DFT results

Formula  Symmetry  Functional  Remark  Energy of mixing from Ag2HgO4 and Au2HgO4 in the I41/a structure [meV/atom]
AgAu3Hg2O8  P-1  optB88-vdW  doubtful: it includes the strain energy of another functional's geometry  -3.249
AgAuHgO4  #2  optB88-vdW  doubtful: it includes the strain energy of another functional's geometry  -3.835